First-principles data

Calculations on the V_O-Mg_Ti complex in rutile (TiO₂) (charge -1, spin 1/2, about C1 symmetry, nucleus: Mg with 5 O at 1.95 to 2.04 Å, part of the defect, 3.38 Å from the atom with the most spin) with HSE yield a magnesium-25 quadrupole coupling constant eQV_zz/h of 11.6 MHz, an asymmetry parameter of the electric-field-gradient (EFG) tensor of 0.43 and an atomic spin population (Voronoi partitioning) of 0.000 electrons. With HSE06 on r²SCAN+rVV10 geometries, we obtain for ZrO₂ (polar orthorhombic, No. 29) doped with Sc and V on 9.38% and 9.38% of the cation sites respectively (stress-free, one quasi-random Zr26Sc3V3O64 cell, lowest unconstrained path found for polarization reversal in 32 formula units) (remark: not checked against measurements) a ferroelectric switching energy barrier of 4.4 meV per formula unit. With ωB97M-V/SMD//B3LYP-D4 with no outer waters, we obtain for [Pb(C₆H₅O₂)(H₂O)₂]+ (solvent: water) (distorted seesaw, singlet, ligand bound by 1 phenolic O and 1 phenolic OH, protonated at coordinated phenolic O; ligand, in any protonation state: catecholate) a Pb–O (ligand phenolic) Wiberg bond order of 0.48, a Wiberg bond order from Pb to the ligand's phenolic OH of 0.19, a min. Pb–O(aqua) Wiberg bond order (WBO) of 0.22 and a maximum Pb–OH₂ Wiberg bond index of 0.25. Calculations on (Mg, W)-codoped w-GaN with Mg on 12.5% and W on 4.17% of cation sites (stress-free, one quasi-random Ga40Mg6W2N48 cell) with GGA-PBEsol (remark: the same calculation in HSE06 missed its lab check) yield a calculated E_gap (counting any defect levels) of 1.4 eV. Calculations on a Ga atom (bonded to 4 O at 1.80 to 1.90 Å) in amorphous indium-gallium oxide (1:5 In:Ga) (defect-free, quenched sample 6) with HSE06 on r²SCAN geometries (remark: such values missed their lab check; a learned potential made the glass; the sign means little, as η is near 1) yield a ⁷¹Ga C_Q of -20.2 MHz. With RPBE on r²SCAN geometries, we obtain for the recoil ejection of SiCl3 from the surface of α-quartz SiO₂(0001) originally carrying 9.7 geminal silanols per square nanometre, with Cl in place of OH at 9.7 per square nanometre (kick along the outward normal to the group SiCl3 as a whole, which has 1 Si-O bond to the surface and whose Si lies 1.94 Å below the highest atom, 1.44 nm² cell at 0 K) (remark: not checked against measurements) an unrelaxed removal energy of neutral SiCl₃ (all atoms fixed) of 3.89 eV. With r²SCAN on r²SCAN+rVV10 geometries, we obtain for a C atom (in C8H10O2Ru; bonded to O and Ru, and to 3 Ta of the surface; one of 2 alike) of the adsorbed product of the step Ru(dmbd)(CO)3 → Ru(dmbd)(CO)2* + CO* (dmbd = 2,3-dimethylbutadiene) on bare (110)-oriented tantalum surface (coverage 0.81 per nm²) (remark: the product may have lower forms) a peak-to-peak variation of the initial-state carbon 1s shift among like atoms of 0.09 eV. Calculations on a shorted capacitor of polar (Pca21) ZrO2 (001) between Ti-ended TiN(111) electrodes (8 cation planes thick, rock-salt TiN strained to fit the film, abrupt single-domain model, polarization counted from cubic fluorite, with 1/2 O removed and 1/2 N added for each outermost cation at its top interface, polarized toward the top interface) with LDA on r²SCAN+rVV10 geometries (remark: not checked against measurements; a band edge is near the Fermi level in r2SCAN+rVV10, so carriers may spill into the film; electrons in the film probably pin an interface's barrier; a band edge is near the Fermi level in r2SCAN+rVV10, so carriers may spill into the film in the reference capacitor; electrons in the film probably pin an interface's barrier in the reference capacitor) yield a Φn(top interface) − Φn(stoichiometric top interface) of -0.06 eV. Calculations on the ligand-exchange equilibrium [NbO(OH)₃(H₂O)₂] + C₂H₄O₂ ⇌ [NbO(C₂H₃O₂)(OH)₂(H₂O)₂] + H₂O in water (ligand, in any protonation state: acetate) with ωB97M-V/C-PCM//B3LYP-D4 with no outer waters (remark: not checked against measurements, and ωB97M-V/SMD's mean absolute error on binding constants is 9.3 log units) yield a decadic logarithm of Keq at 25 °C of 1.6. Calculations on an N vacancy near the interface of SiO2 on Si3N4 (model 2) (4.9 Å into the amorphous Si3N4 from interface 2, at a site bonded to 3 Si) with HSE (remark: one site in one model; a metastable level; not converged with the cell's size; this method missed its lab check) yield an Et − Ev (0/-1), a-SiO₂ of 4.69 eV, an energy from the 0/-1 transition level up to the amorphous SiO₂ CBM of 2.78 eV, an Et − Ev (-2/-3), a-Si₃N₄ of 3.15 eV, an energy from the -2/-3 transition level up to the amorphous Si₃N₄ CBM of 1.30 eV, an Et − Ev (-2/-3), a-SiO₂ of 5.76 eV and an energy from the -2/-3 transition level up to the amorphous SiO₂ CBM of 1.71 eV. Calculations on a free-standing 0.68 nm thick (111) film of Pt [Fm-3m] (3 atomic layers, with 7.5 N atoms/nm² adsorbed in an ordered layer on the top face, 300 K, current along [10-1]) with r²SCAN on rescaled PBEsol geometries (remark: not checked against measurements) yield a ballistic conductance per unit width of 7.97 G₀/nm, an area-specific ballistic conductance G_bal/A of 0.904 ×10¹⁵ S/m², a ballistic conductance per area normalized to the bulk value of 0.445, a σ/σ_bulk (same constant τ) of 0.282 and a fraction of the adsorbate-free film's ballistic conductance along the same lattice direction of 0.502. With DD-r²SCAN, we obtain for Na on Ca's site in CaF2 [Fm-3m] (net spin 1 μB at charge 0 and 0 μB at charge -1) (remark: such values missed their lab check) a PL band width W(0 K) for electron capture by the 0 state of 1.05 eV.